Computed values

Within PET-OMat-S (machine-learned potential), HfTiRhAu3 (P4mm) (superlattice period 1 + 1) is found to have a shear modulus (VRH average) of 40.10 GPa, a VRH-averaged elastic modulus E of 111.0 GPa, a c<sub>11</sub> of 178.8 GPa, a c<sub>12</sub> of 170.6 GPa, a c<sub>13</sub> of 118.6 GPa and a c<sub>33</sub> of 258.1 GPa.
ScZr3P2 (I4mm) was studied in PET-OMAD-S (machine-learned potential), where its shear modulus (VRH average) equals 63.83 GPa, its VRH-averaged elastic modulus E equals 163.6 GPa, its c<sub>11</sub> equals 174.0 GPa, its c<sub>12</sub> equals 119.3 GPa, its c<sub>13</sub> equals 69.15 GPa and its c<sub>33</sub> equals 262.2 GPa.
Within MACE-MPA-0 (machine-learned potential), Sr<sub>2</sub>VO<sub>3</sub> (No. 164) (remark: not the ground state) is found to have a shear modulus (VRH average) of 70.01 GPa, a VRH-averaged elastic modulus E of 172.9 GPa, a c<sub>11</sub> of 192.9 GPa, a c<sub>12</sub> of 66.40 GPa, a c<sub>13</sub> of 65.04 GPa and a c<sub>33</sub> of 200.5 GPa.
VZnAlGa (Pmm2) (2 + 2 superlattice) was studied in PET-OMAD-S (machine-learned potential), where its shear modulus (VRH average) equals 75.60 GPa, its VRH-averaged elastic modulus E equals 188.2 GPa, its polycrystalline Poisson's ratio ν (Hill average) equals 0.245, its polycrystalline longitudinal elastic wave velocity v<sub>l</sub> equals 5.958 km/s, its v<sub>t</sub> (polycrystal) equals 3.464 km/s and its Debye temperature (elastic) equals 474.3 K.
Within MACE-MPA-0 (machine-learned potential), Sc4CuAuZnAl (R-3m) (2 + 2 superlattice) is found to have a shear modulus (VRH average) of 40.02 GPa, a VRH-averaged elastic modulus E of 102.1 GPa, a c<sub>11</sub> of 142.2 GPa, a c<sub>12</sub> of 51.03 GPa, a c<sub>13</sub> of 35.39 GPa and a c<sub>33</sub> of 153.9 GPa.
Within PET-OMat-S (machine-learned potential), Ag<sub>2</sub>AlInSe<sub>4</sub> (No. 6) (1/1 SL) is found to have a shear modulus (VRH average) of 13.14 GPa, a VRH-averaged elastic modulus E of 35.64 GPa, a highest zone-center phonon frequency of the computed cell of 390.6 1/cm, a polycrystalline Poisson's ratio ν (Hill average) of 0.356, a polycrystalline longitudinal elastic wave velocity v<sub>l</sub> of 3.405 km/s and a v<sub>t</sub> (polycrystal) of 1.610 km/s.
Within PET-OMAD-S (machine-learned potential), ordered Sc<sub>3</sub>Hf<sub>0.5</sub>Zr<sub>0.5</sub> (No. 6) (1/1 SL) is found to have a shear modulus (VRH average) of 28.98 GPa, a VRH-averaged elastic modulus E of 74.29 GPa, a highest zone-center phonon frequency of the computed cell of 201.7 1/cm, a polycrystalline Poisson's ratio ν (Hill average) of 0.282, a polycrystalline longitudinal elastic wave velocity v<sub>l</sub> of 4.430 km/s and a v<sub>t</sub> (polycrystal) of 2.442 km/s.
Within DFT-PBEsol, ordered In<sub>0.5</sub>Ga<sub>0.5</sub>As (No. 156) (2/2 SL) is found to have a shear modulus (VRH average) of 30.42 GPa, a VRH-averaged elastic modulus E of 78.11 GPa, a polycrystalline Poisson's ratio ν (Hill average) of 0.284, a hardness (Vickers, empirical estimate) of 4.593 GPa, a polycrystalline longitudinal elastic wave velocity v<sub>l</sub> of 4.301 km/s and a v<sub>t</sub> (polycrystal) of 2.362 km/s.
LaCoGa<sub>2</sub>Bi (No. 123) was studied in PET-OMat-S (machine-learned potential), where its shear modulus (VRH average) equals 28.35 GPa, its VRH-averaged elastic modulus E equals 73.89 GPa, its c<sub>11</sub> equals 149.0 GPa, its c<sub>12</sub> equals 39.24 GPa, its c<sub>13</sub> equals 21.00 GPa and its c<sub>33</sub> equals 112.2 GPa.
Within PET-MAD-S 1.6 (machine-learned potential), Sr<sub>3</sub>MgSe<sub>4</sub> (No. 123) is found to have a shear modulus (VRH average) of 31.97 GPa, a VRH-averaged elastic modulus E of 78.36 GPa, a c<sub>11</sub> of 86.49 GPa, a c<sub>12</sub> of 36.15 GPa, a c<sub>13</sub> of 18.72 GPa and a c<sub>33</sub> of 108.2 GPa.
CaPbCu<sub>4</sub>O<sub>6</sub> (No. 11) (2/2 SL) was studied in SevenNet-l3i5 (machine-learned potential), where its shear modulus (VRH average) equals 21.07 GPa, its VRH-averaged elastic modulus E equals 56.36 GPa, its polycrystalline Poisson's ratio ν (Hill average) equals 0.337, its polycrystalline longitudinal elastic wave velocity v<sub>l</sub> equals 3.742 km/s, its v<sub>t</sub> (polycrystal) equals 1.854 km/s and its Debye temperature (elastic) equals 260.3 K.
Within MACE-MPA-0 (machine-learned potential), MgNbFeCo (No. 123) (2/2 SL) is found to have a shear modulus (VRH average) of 76.92 GPa, a VRH-averaged elastic modulus E of 198.9 GPa, a polycrystalline Poisson's ratio ν (Hill average) of 0.293, a polycrystalline longitudinal elastic wave velocity v<sub>l</sub> of 6.175 km/s, a v<sub>t</sub> (polycrystal) of 3.340 km/s and a Debye temperature (elastic) of 460.8 K.
Ca2ZrSiO6 (P4/mmm) (1 + 1 superlattice) was studied in DFT-PBEsol, where its shear modulus (VRH average) equals 101.5 GPa, its VRH-averaged elastic modulus E equals 256.0 GPa, its polycrystalline Poisson's ratio ν (Hill average) equals 0.261, its polycrystalline longitudinal elastic wave velocity v<sub>l</sub> equals 8.630 km/s, its v<sub>t</sub> (polycrystal) equals 4.908 km/s and its Debye temperature (elastic) equals 716.7 K.
Ba<sub>2</sub>La<sub>2</sub>Cu<sub>2</sub>Se<sub>3</sub>S<sub>3</sub> (No. 2) (2/2 SL) was studied in PET-MAD-S 1.6 (machine-learned potential), where its shear modulus (VRH average) equals 24.22 GPa, its VRH-averaged elastic modulus E equals 61.73 GPa, its polycrystalline Poisson's ratio ν (Hill average) equals 0.274, its polycrystalline longitudinal elastic wave velocity v<sub>l</sub> equals 3.936 km/s, its v<sub>t</sub> (polycrystal) equals 2.195 km/s and its Debye temperature (elastic) equals 240.0 K.
Within SevenNet-l3i5 (machine-learned potential), ZrTiNb<sub>4</sub>Cd<sub>2</sub> (No. 47) (2/2 SL) is found to have a shear modulus (VRH average) of 27.58 GPa, a VRH-averaged elastic modulus E of 77.80 GPa, a polycrystalline Poisson's ratio ν (Hill average) of 0.411, a polycrystalline longitudinal elastic wave velocity v<sub>l</sub> of 4.791 km/s, a v<sub>t</sub> (polycrystal) of 1.866 km/s and a Debye temperature (elastic) of 234.9 K.
Ti<sub>6</sub>HfAl (No. 187) (1/1 SL) was studied in PET-OMAD-S (machine-learned potential), where its shear modulus (VRH average) equals 43.51 GPa, its VRH-averaged elastic modulus E equals 114.9 GPa, its highest zone-center phonon frequency of the computed cell equals 277.2 1/cm, its polycrystalline Poisson's ratio ν (Hill average) equals 0.320, its polycrystalline longitudinal elastic wave velocity v<sub>l</sub> equals 5.243 km/s and its v<sub>t</sub> (polycrystal) equals 2.697 km/s.
TaNbGaC (Pm) (1 + 1 superlattice) was studied in PET-MAD-S 1.6 (machine-learned potential), where its shear modulus (VRH average) equals 100.2 GPa, its VRH-averaged elastic modulus E equals 252.5 GPa, its polycrystalline Poisson's ratio ν (Hill average) equals 0.260, its polycrystalline longitudinal elastic wave velocity v<sub>l</sub> equals 5.464 km/s, its v<sub>t</sub> (polycrystal) equals 3.112 km/s and its Debye temperature (elastic) equals 424.6 K.
Within PET-OMat-S (machine-learned potential), Mo6RhGa (Pm-3) is found to have a shear modulus (VRH average) of 87.13 GPa, a VRH-averaged elastic modulus E of 231.6 GPa, a c<sub>11</sub> of 368.3 GPa, a c<sub>12</sub> of 154.6 GPa, a c<sub>44</sub> of 75.99 GPa and a highest zone-center phonon frequency of the computed cell of 257.4 1/cm.
ordered Sc<sub>0.5</sub>In<sub>0.5</sub>N (No. 25) (3/3 SL) was studied in SevenNet-0 (machine-learned potential), where its shear modulus (VRH average) equals 46.10 GPa, its VRH-averaged elastic modulus E equals 123.5 GPa, its polycrystalline Poisson's ratio ν (Hill average) equals 0.339, its polycrystalline longitudinal elastic wave velocity v<sub>l</sub> equals 6.113 km/s, its v<sub>t</sub> (polycrystal) equals 3.015 km/s and its Debye temperature (elastic) equals 405.3 K.
Within MACE-MPA-0 (machine-learned potential), Mn<sub>5</sub>Fe (No. 65) is found to have a shear modulus (VRH average) of 69.89 GPa, a VRH-averaged elastic modulus E of 181.9 GPa, a highest zone-center phonon frequency of the computed cell of 182.8 1/cm, a polycrystalline Poisson's ratio ν (Hill average) of 0.301, a polycrystalline longitudinal elastic wave velocity v<sub>l</sub> of 5.442 km/s and a v<sub>t</sub> (polycrystal) of 2.904 km/s.
V4InGaC2 (P-6m2) (1 + 1 superlattice) was studied in MACE-MPA-0 (machine-learned potential), where its shear modulus (VRH average) equals 86.12 GPa, its VRH-averaged elastic modulus E equals 221.2 GPa, its highest zone-center phonon frequency of the computed cell equals 547.0 1/cm, its polycrystalline Poisson's ratio ν (Hill average) equals 0.284, its polycrystalline longitudinal elastic wave velocity v<sub>l</sub> equals 6.501 km/s and its v<sub>t</sub> (polycrystal) equals 3.570 km/s.
Sc<sub>2</sub>Zr<sub>3</sub>Ti<sub>3</sub>P<sub>4</sub> (No. 25) (1/1 SL) was studied in PET-OMAD-S (machine-learned potential), where its shear modulus (VRH average) equals 67.98 GPa, its VRH-averaged elastic modulus E equals 173.5 GPa, its polycrystalline Poisson's ratio ν (Hill average) equals 0.276, its polycrystalline longitudinal elastic wave velocity v<sub>l</sub> equals 6.469 km/s, its v<sub>t</sub> (polycrystal) equals 3.598 km/s and its Debye temperature (elastic) equals 467.4 K.
Within PET-OMat-S (machine-learned potential), Fe<sub>2</sub>Pd<sub>3</sub>Au (No. 65) is found to have a shear modulus (VRH average) of 58.13 GPa, a VRH-averaged elastic modulus E of 153.5 GPa, a polycrystalline Poisson's ratio ν (Hill average) of 0.320, a polycrystalline longitudinal elastic wave velocity v<sub>l</sub> of 4.331 km/s, a v<sub>t</sub> (polycrystal) of 2.228 km/s and a Debye temperature (elastic) of 302.3 K.
Within PET-OMAD-S (machine-learned potential), BiK2RbCs3As (#156) (superlattice period 1 + 1) is found to have a shear modulus (VRH average) of 5.97 GPa, a VRH-averaged elastic modulus E of 15.08 GPa, a c<sub>11</sub> of 19.37 GPa, a c<sub>12</sub> of 8.31 GPa, a c<sub>13</sub> of 4.91 GPa and a c<sub>33</sub> of 20.62 GPa.
Within PET-MAD-S 1.6 (machine-learned potential), MgGeSbAs (No. 24) (1/1 SL) is found to have a shear modulus (VRH average) of 22.99 GPa, a VRH-averaged elastic modulus E of 59.52 GPa, a highest zone-center phonon frequency of the computed cell of 280.2 1/cm, a polycrystalline Poisson's ratio ν (Hill average) of 0.295, a polycrystalline longitudinal elastic wave velocity v<sub>l</sub> of 4.251 km/s and a v<sub>t</sub> (polycrystal) of 2.293 km/s.
Within r2SCAN+rVV10, galena (PbS) (No. 225) is found to have a shear modulus (VRH average) of 33.11 GPa, a VRH-averaged elastic modulus E of 84.06 GPa, a c<sub>11</sub> of 148.8 GPa, a c<sub>12</sub> of 16.73 GPa, a c<sub>44</sub> of 20.05 GPa and a polycrystalline Poisson's ratio ν (Hill average) of 0.269. Experiment gives it a shear modulus of 33 GPa (cubic, polycrystal, 293 K), a Young's modulus of 70.2 GPa (rock salt, ultrasonic sound velocity), a C11 of 124 GPa (galena, 298 K), a C12 of 28.9 GPa (galena, 298 K), a C44 of 24.8 GPa (cubic) and a Poisson's ratio of 0.27 (cubic, polycrystal, 293 K).